Compound; Space group; Case; Method; Result
perovskite CaHfO3; -; partner: Ag(111), face: (0 1 0); r2SCAN+rVV10; "work of adhesion to Ag(111) by r2SCAN+rVV10 0.94 J/m²; wetting ratio with Ag(111) by r2SCAN+rVV10 0.40"
Y2Hf2O5Se2; I4/mmm; -; r2SCAN+rVV10; "work of adhesion to Ag(111) by r2SCAN+rVV10 0.61 J/m²; energy of the interface with Ag(111) by r2SCAN+rVV10 0.98 J/m²; wetting ratio with Ag(111) by r2SCAN+rVV10 0.26"
Be4OS3; Pmn2_1; partner: Ag(111), face: (0 1 0); r2SCAN+rVV10; "work of adhesion to Ag(111) by r2SCAN+rVV10 0.66 J/m²; wetting ratio with Ag(111) by r2SCAN+rVV10 0.28; energy of the interface with Ag(111) by r2SCAN+rVV10 1.24 J/m²"
Zn(OH)2; P2_12_12_1; -; r2SCAN+rVV10; work of adhesion to Ag(111) by r2SCAN+rVV10 0.92 J/m²
β-ZnC2O4; -; -; r2SCAN+rVV10; "work of adhesion to Ag(111) by r2SCAN+rVV10 0.31 J/m²; energy of the interface with Ag(111) by r2SCAN+rVV10 1.30 J/m²; wetting ratio with Ag(111) by r2SCAN+rVV10 0.13"